Computed values

beta-bismuth tetratitanate by r²SCAN -> mean Bader basin volume (Bi) 18.8 Å³, mean Bader basin volume (Ti) 6.9 Å³, mean Bader basin volume (O) 12.9 Å³
Ba3U2O7 (space group C2) by r2SCAN+U -> mean Bader basin volume (Ba) 26.0 Å³, mean Bader basin volume (U) 16.4 Å³, mean Bader basin volume (O) 16.2 Å³
Pt12InSn3 (space group P4/mmm) by r²SCAN -> mean Bader basin volume (Pt) 17.2 Å³, mean Bader basin volume (In) 12.9 Å³, mean Bader basin volume (Sn) 13.5 Å³
Ni2InGa (space group P4/mmm) by r²SCAN -> mean Bader basin volume (Ni) 12.8 Å³, mean Bader basin volume (In) 16.5 Å³, mean Bader basin volume (Ga) 12.0 Å³
rhombohedral CsInGa₂I₈ (space group R3̄) by r2SCAN+rVV10 -> mean Bader basin volume (Cs) 42.3 Å³, mean Bader basin volume (In) 32.5 Å³, mean Bader basin volume (Ga) 15.4 Å³, mean Bader basin volume (I) 51.3 Å³
monoclinic CsTl₂CeBr₆ (space group P2₁/c) by r2SCAN+U -> mean Bader basin volume (Cs) 40.6 Å³, mean Bader basin volume (Tl) 34.9 Å³, mean Bader basin volume (Ce) 21.1 Å³, mean Bader basin volume (Br) 43.0 Å³
rhombohedral Sr₃PtO₆ (space group R3̄) by r²SCAN -> mean Bader basin volume (Sr) 17.4 Å³, mean Bader basin volume (Pt) 11.4 Å³, mean Bader basin volume (O) 16.0 Å³
orthorhombic Ba₃Ag₂Zn₃ (space group Cmcm) by r²SCAN -> mean Bader basin volume (Ba) 31.5 Å³, mean Bader basin volume (Ag) 31.5 Å³, mean Bader basin volume (Zn) 29.7 Å³
monoclinic KBiHgSe₃ (space group P2₁/m) by r2SCAN+rVV10 -> mean Bader basin volume (K) 21.6 Å³, mean Bader basin volume (Bi) 23.8 Å³, mean Bader basin volume (Hg) 24.2 Å³, mean Bader basin volume (Se) 36.0 Å³
NdSBr (space group P21/c) by r2SCAN+rVV10 -> mean Bader basin volume (Nd) 19.3 Å³, mean Bader basin volume (S) 29.2 Å³, mean Bader basin volume (Br) 35.6 Å³
tetragonal Cs₂CuI₂Cl₄ (space group I4/mmm) by r2SCAN+rVV10 -> mean Bader basin volume (Cs) 37.6 Å³, mean Bader basin volume (Cu) 11.2 Å³, mean Bader basin volume (I) 40.4 Å³, mean Bader basin volume (Cl) 30.3 Å³
tetragonal Nb₁₄MoAl (space group P4/mmm) by r²SCAN -> mean Bader basin volume (Nb) 17.7 Å³, mean Bader basin volume (Mo) 19.1 Å³, mean Bader basin volume (Al) 16.7 Å³
triclinic ZnSb₄(NH₃)₆S₇ (space group P1̄) by r2SCAN+rVV10 -> mean Bader basin volume (Zn) 9.6 Å³, mean Bader basin volume (Sb) 24.8 Å³, mean Bader basin volume (N) 16.0 Å³, mean Bader basin volume (H) 4.0 Å³, mean Bader basin volume (S) 30.9 Å³
cubic La₃As₅O₁₂ (space group I4̄3m) by r²SCAN -> mean Bader basin volume (La) 18.4 Å³, mean Bader basin volume (As) 19.4 Å³, mean Bader basin volume (O) 14.4 Å³
orthorhombic Sr₄NiSn₈ (space group Pmm2) by r²SCAN -> mean Bader basin volume (Sr) 21.2 Å³, mean Bader basin volume (Ni) 17.7 Å³, mean Bader basin volume (Sn) 35.2 Å³
cubic AlTa₄Te₈ (space group F4̄3m) by r2SCAN+rVV10 -> mean Bader basin volume (Al) 8.9 Å³, mean Bader basin volume (Ta) 16.3 Å³, mean Bader basin volume (Te) 34.0 Å³
tetragonal Sr₂Pd₅P₂ (space group P4/mmm) by r²SCAN -> mean Bader basin volume (Sr) 15.8 Å³, mean Bader basin volume (Pd) 19.3 Å³, mean Bader basin volume (P) 16.7 Å³
rhombohedral CaIn₂As₂ (space group R3̄m) by r2SCAN+rVV10 -> mean Bader basin volume (Ca) 14.2 Å³, mean Bader basin volume (In) 26.0 Å³, mean Bader basin volume (As) 33.1 Å³
tetragonal Rh₃PdPt₁₂ (space group P4/mmm) by r²SCAN -> mean Bader basin volume (Rh) 13.4 Å³, mean Bader basin volume (Pd) 13.6 Å³, mean Bader basin volume (Pt) 15.6 Å³
BiPaSi2O8 (space group I-4m2) by r²SCAN -> mean Bader basin volume (Bi) 15.3 Å³, mean Bader basin volume (Pa) 14.9 Å³, mean Bader basin volume (Si) 2.9 Å³, mean Bader basin volume (O) 14.7 Å³
tetragonal Ca₂LaZn (space group P4mm) by r²SCAN -> mean Bader basin volume (Ca) 26.8 Å³, mean Bader basin volume (La) 43.1 Å³, mean Bader basin volume (Zn) 38.6 Å³
trigonal Sr₃Mn₂RhO₉ (space group P3̄m1) by r2SCAN+U -> mean Bader basin volume (Sr) 15.1 Å³, mean Bader basin volume (Mn) 6.6 Å³, mean Bader basin volume (Rh) 10.1 Å³, mean Bader basin volume (O) 11.5 Å³
rhombohedral Zr₄RhIr₂ (space group R3̄m) by r²SCAN -> mean Bader basin volume (Zr) 14.5 Å³, mean Bader basin volume (Rh) 20.1 Å³, mean Bader basin volume (Ir) 29.3 Å³
rhombohedral La₈As₃NTe₄ (space group R3̄m) by r2SCAN+rVV10 -> mean Bader basin volume (La) 23.6 Å³, mean Bader basin volume (As) 34.4 Å³, mean Bader basin volume (N) 21.1 Å³, mean Bader basin volume (Te) 41.7 Å³
orthorhombic HfTi₆Sn (space group Amm2) by r²SCAN -> mean Bader basin volume (Hf) 22.6 Å³, mean Bader basin volume (Ti) 15.9 Å³, mean Bader basin volume (Sn) 29.8 Å³
monoclinic MgZr₄S₈ (space group C2/m) by r²SCAN -> mean Bader basin volume (Mg) 5.8 Å³, mean Bader basin volume (Zr) 12.8 Å³, mean Bader basin volume (S) 28.5 Å³
W2Fe3Al2 (space group R3m) by r²SCAN -> mean Bader basin volume (W) 17.2 Å³, mean Bader basin volume (Fe) 15.9 Å³, mean Bader basin volume (Al) 5.4 Å³
monoclinic Zr₄Ti₃Co₂ (space group C2/m) by r²SCAN -> mean Bader basin volume (Zr) 21.4 Å³, mean Bader basin volume (Ti) 14.0 Å³, mean Bader basin volume (Co) 20.0 Å³
LiTlScCl5 (space group C2/c) by r2SCAN+rVV10 -> mean Bader basin volume (Li) 3.7 Å³, mean Bader basin volume (Tl) 31.6 Å³, mean Bader basin volume (Sc) 9.6 Å³, mean Bader basin volume (Cl) 32.6 Å³
orthorhombic Ba₂Au₅Al₅ (space group Amm2) by r²SCAN -> mean Bader basin volume (Ba) 26.4 Å³, mean Bader basin volume (Au) 31.2 Å³, mean Bader basin volume (Al) 9.7 Å³
Ca2ZrVO6 (space group P21/c) by r2SCAN+U -> mean Bader basin volume (Ca) 11.5 Å³, mean Bader basin volume (Zr) 9.8 Å³, mean Bader basin volume (V) 6.8 Å³, mean Bader basin volume (O) 13.1 Å³
Sr2Rh3PtAs4 (space group P-4m2) by r²SCAN -> mean Bader basin volume (Sr) 17.4 Å³, mean Bader basin volume (Rh) 19.3 Å³, mean Bader basin volume (Pt) 22.1 Å³, mean Bader basin volume (As) 19.0 Å³